Computed values

Formula; Space group; Method; Result
Pb2TeCl2; #166; rVV10; "elastic constant C13 19.58 GPa; elastic constant C33 24.65 GPa; elastic constant C44 14.77 GPa; Poisson's ratio (Hill average) 0.301"
LiYSSe; #160; DFT-PBEsol; "elastic constant C13 24.45 GPa; elastic constant C33 71.90 GPa; elastic constant C44 22.43 GPa; Poisson's ratio (Hill average) 0.248; longitudinal speed of sound in a polycrystal 4.624 km/s; transverse speed of sound in a polycrystal 2.677 km/s"